Crystal & Symmetry & System & Theory & Remark & Result \\
\hline
TiSi2 & Fddd & interstitial P, P takes a site of Si and pushes that atom out, under 1 bar each of PH3 and H2, if no compound forms & PBEsol on rescaled r2SCAN geometries & not checked against measurements; the lowest interstitial has a host atom off its site, which may take a high barrier to reach; in the undisturbed crystal it would dissolve less, bind to vacancies more strongly and perhaps move faster & log10 of the phosphorus solubility (atoms per host atom) at 100 °C -24.3; log10 of the phosphorus solubility (atoms per host atom) at 400 °C -12.8; log10 of the phosphorus solubility (atoms per host atom) at 800 °C -7.3 \\
cubic Al & No. 225 & vacancy-trapped phosphorus, vacancies in equilibrium, under 1 bar each of PH3 and H2, if no compound forms & RPBE on rescaled r2SCAN geometries & not checked against measurements & log10 of the phosphorus solubility (atoms per host atom) at 100 °C -6.7; log10 of the phosphorus solubility (atoms per host atom) at 400 °C -2.5 \\
CoAl & Pm-3m & interstitial P, under 1 bar each of PH3 and H2, if no compound forms & RPBE on rescaled r2SCAN geometries & not checked against measurements; run without spin, though r2SCAN would give the crystal moments; the small cell strains the interstitial, raising its energy & log10 of the phosphorus solubility (atoms per host atom) at 100 °C -70.5; log10 of the phosphorus solubility (atoms per host atom) at 400 °C -38.5; log10 of the phosphorus solubility (atoms per host atom) at 800 °C -23.6 \\
tetragonal Al$_{3}$Nb & No. 139 & interstitial P (P$_{i}$), under 1 bar of P2, if no compound forms & r2SCAN+rVV10 on rescaled r2SCAN geometries & not checked against measurements & log10 of the phosphorus solubility (atoms per host atom) at 100 °C -45.9; log10 of the phosphorus solubility (atoms per host atom) at 400 °C -27.5; log10 of the phosphorus solubility (atoms per host atom) at 800 °C -18.8 \\
cubic Pt & No. 225 & vacancy-trapped phosphorus, vacancies in equilibrium, under 1 bar of P2, if no compound forms & r2SCAN meta-GGA & not checked against measurements; run without spin, though r2SCAN would give the crystal moments; beyond the dilute limit, so only a formal value & log10 of the phosphorus solubility (atoms per host atom) at 100 °C 9.1; log10 of the phosphorus solubility (atoms per host atom) at 400 °C 3.6; log10 of the phosphorus solubility (atoms per host atom) at 800 °C 1.1 \\
cubic AlOs & No. 221 & interstitial P (P$_{i}$), under 1 bar of P2, if no compound forms & r2SCAN meta-GGA & not checked against measurements & log10 of the phosphorus solubility (atoms per host atom) at 100 °C -42.6; log10 of the phosphorus solubility (atoms per host atom) at 400 °C -25.9; log10 of the phosphorus solubility (atoms per host atom) at 800 °C -18.1 \\
cubic NZr & No. 225 & interstitial P (P$_{i}$), P takes a site of N and pushes that atom out, under 1 bar each of PH3 and H2, if no compound forms & r2SCAN+rVV10 on rescaled r2SCAN geometries & not checked against measurements & log10 of the phosphorus solubility (atoms per host atom) at 100 °C -73.8; log10 of the phosphorus solubility (atoms per host atom) at 400 °C -40.5; log10 of the phosphorus solubility (atoms per host atom) at 800 °C -24.9 \\